According to DFT (r2SCAN), AuPd<sub>2</sub> [C2/c] has a site moments (Pd) of 0.16 μB.
According to r2SCAN+rVV10, AmNaRb<sub>2</sub>Br<sub>6</sub> [Fm-3m] has a site moments (Am) of 5.82 μB.
At the DFT (r2SCAN) level, Fe<sub>3</sub>MnCr<sub>4</sub>Zr<sub>4</sub> [Amm2] shows a site moments (Mn) of 2.88 μB.
At the DFT (r2SCAN) level, FeRhCu2 [I-4m2] shows a site moments (Fe) of 3.28 μB and a site moments (Rh) of 0.62 μB.
At the DFT (r2SCAN) level, LaYNpO6 [P-31c] shows a site moments (Np) of 1.02 μB and a site moments (O) of -0.04 μB.
At the DFT (r2SCAN) level, LaYFe4 [F-43m] shows a site moments (La) of -0.45 μB, a site moments (Y) of -0.52 μB and a site moments (Fe) of 2.63 μB.
According to r2SCAN+U, HfNpBaO<sub>6</sub> [P-31c] has a site moments (Np) of 1.06 μB and a site moments (O) of -0.05 μB.
According to r2SCAN+U, CoNi<sub>3</sub>Ca<sub>4</sub>Si<sub>8</sub>O<sub>24</sub> [P2] has a site moments (Co) of 2.63 μB.
At the DFT (r2SCAN) level, PtRh<sub>2</sub>Ni [P4/mmm] shows a site moments (Ni) of 1.04 μB, a site moments (Rh) of 0.55 μB and a site moments (Pt) of 0.25 μB.
According to DFT (r2SCAN), CrW<sub>3</sub> [Fm-3m] has a site moments (Cr) of 0.50 μB.
According to DFT (r2SCAN), Ni<sub>12</sub>Ca [I4/mmm] has a site moments (Ca) of -0.07 μB.
At the DFT (r2SCAN) level, V3Mn2Fe [P4/mmm] shows a site moments (Mn) of 2.84 μB and a site moments (Fe) of 2.60 μB.
According to DFT (r2SCAN), AlNi<sub>2</sub>La<sub>5</sub> [I4/mcm] has a site moments (Ni) of 0.04 μB.
According to DFT (r2SCAN), Pt<sub>2</sub>MnSc [I4/mmm] has a site moments (Mn) of 4.16 μB and a site moments (Pt) of 0.16 μB.
At the DFT (r2SCAN) level, Ti<sub>3</sub>CuNa<sub>3</sub>S<sub>8</sub> [R-3m] shows a site moments (Cu) of 0.33 μB and a site moments (Ti) of -0.24 μB.
At the r2SCAN+rVV10 level, Tl2CdUS4 [P2/m] shows a site moments (U) of 1.91 μB.
According to r2SCAN+rVV10, SrScSb [P4/nmm] has a site moments (Sr) of 0.13 μB and a site moments (Sc) of 0.80 μB.
At the DFT (r2SCAN) level, La3CuGe2 [Pnma] shows a site moments (Cu) of 0.04 μB.
According to DFT (r2SCAN), GdYP<sub>2</sub>O<sub>8</sub> [I-4m2] has a site moments (Gd) of 6.88 μB.
At the DFT (r2SCAN) level, IrFe<sub>2</sub>Mn [P4/mmm] shows a site moments (Mn) of -3.66 μB, a site moments (Fe) of 2.79 μB and a site moments (Ir) of 0.23 μB.
At the DFT (r2SCAN) level, AlNiFe<sub>2</sub> [Immm] shows a site moments (Fe) of 2.74 μB, a site moments (Ni) of 0.56 μB and a site moments (Al) of -0.09 μB.
At the DFT (r2SCAN) level, EuSi<sub>6</sub> [Cmcm] shows a site moments (Eu) of 6.84 μB.
According to r2SCAN+U, CrMg<sub>6</sub>O<sub>8</sub> [Fm-3m] has a site moments (Cr) of 1.69 μB.
At the r2SCAN+rVV10 level, Pu<sub>3</sub>SeI<sub>7</sub> [P3m1] shows a site moments (Pu) of 4.81 μB and a site moments (Se) of -0.11 μB.